DFT results

We ran hybrid DFT (HSE06) on Ru_i in 4H-SiC (net spin 1 μB at charge +1 and 0 μB at charge 0, in a metastable form at charge 0) (remark: one charge is never the lowest (negative U)) and found that its total mass-weighted distortion ΔQ (+1/0) is 3.46 amu^½ Å and its max. atomic displacement, +1/0 is 0.29 Å.

We ran DFT (r2SCAN) on Fe_Ta in Ta2N (space group P-31m) and found that its partial charge on iron from Bader analysis is 0.47 e, its magnetic moment on the Fe atom is 3.04 Bohr magnetons, its V_rel is -2.7 Å³ and its closest Fe-N contact is 2.18 Å.